Computed values

the reaction Ru(CO)4* → Ru(CO)3* + CO* on Ru/Si-terminated CsCl-type RuSi(110) precovered with 16.5 Ru per nm², 0.97 nm² cell by RPBE//rev-vdW-DF2 (remark: the program warned about an electronic state; the clean surface's value is doubtful; the top lies below the separated reactants or products) → change in transition-state energy from the clean surface, with both energies relative to the gas -1.79 eV